Computed values

r2SCANh gives CuAgZnBr<sub>4</sub> (P1, no. 1) (P1 ordering, 50% unlike pairs) (remark: doubtful: it includes the strain energy of another functional's geometry) a total-energy difference E − E(ordered P222) of 21.06 meV atom⁻¹.